Computed values

Compound, System, Theory, Remark, Transition level above valence band of amorphous Al2O3 (+1/0) [eV]
H_i near the a-Al2O3/a-SiO2 interface, "site in a-SiO2 at 0.7 Å from interface no. 1, bound to 1 O in the +1 state and to 2 Al in the -1 state", TASK, one site in one model; a metastable level in HSE06; the same calculation in HSE06 missed its lab check, 4.53